DFT results

Al diffusion along the fcc Rh Σ3[1-10](111) STGB
functional: DFT-r2SCAN
remark: this method missed its lab check
activation energy for migration of the Al–vacancy pair on Rh sites along [1-10]: 1.71 eV
activation energy for migration of the Al–vacancy pair on Rh sites along [11-2]: 1.71 eV